First-principles data

Ba2In2SnN4 (P21/m) by r2SCAN -> density 5.71 g/cm³, energy above competing phases 74 meV/atom, cohesive energy 3.90 eV/atom, states at Fermi level 0.26 per eV per atom
Al5O3F9 (R-3c) by r2SCAN -> density 3.53 g/cm³, cohesive energy 5.61 eV/atom